Calculations on Pd<sub>6</sub>Au<sub>2</sub>CdAg<sub>3</sub> (I4mm) with r2SCAN+rVV10 yield a formation energy of -0.15 eV/atom.
Calculations on Mg<sub>6</sub>S<sub>5</sub>Se (P-3m1) with GGA-PBEsol yield a formation energy of -1.45 eV/atom.